Computed values

Hg3SeTe2 (space group I-4m2), S(Se) defect, 1 in every 5 substituted
functional: PET-OMat-S (machine-learned potential)
substitution energy: 0.22 eV

ordered Al0.5Ga0.5P0.5As0.5 (space group Fmm2), Ni(Al) defect (site 1 of 3), doped with 12.5% nickel
functional: LDA
computed widest gap near the Fermi level: 0.617 eV
computed gap between filled and empty levels: 0.000 eV

(11-20)-oriented ordered In0.5Ga0.5P0.5As0.5 surface (space group P3m1), film thickness 8.1 Å
functional: GGA-PBE
electron affinity: 3.74 eV

(11-20)-oriented ScNbC2 surface (space group R-3m), film thickness 6.4 Å
functional: GGA-PBEsol
work function: 3.40 eV

(001)-oriented WGe2 surface (space group I4/mmm), film thickness 16.4 Å
functional: WC
computed band gap: 0.00 eV

Ni2GeSi (space group Pmc21), (010) surface, 5.7 Å film
functional: GGA-PBE
surface energy: 1.88 J/m²

WMoO6 (space group P4mm)
functional: GGA-PBE
lattice constant a: 5.314 Å
lattice constant c: 4.082 Å

ordered TiSe1.5Te0.5 (space group P3m1)
functional: LDA
formation energy: -0.94 eV per atom

(010)-oriented ordered Hf0.5Zr0.5O2 surface (space group Pmmn), film thickness 7.2 Å
functional: HSE03
computed smallest direct gap: 4.946 eV

vulcanite (CuTe) (space group Pmmn), Vac(Cu)⁰ defect, supercell of 32 atoms, under copper-rich conditions
functional: MACE-MPA-0 (machine-learned potential)
remark: doubtful: it includes the strain energy of another functional's geometry
formation energy: 0.23 eV

TaNbC2 (space group R-3m), neutral Ta vacancy, 28-atom cell, from the pure elements
functional: SevenNet-l3i5 (machine-learned potential)
formation energy: 4.07 eV

L10 NiCu
functional: GGA-PBEsol
formation energy: 0.05 eV per atom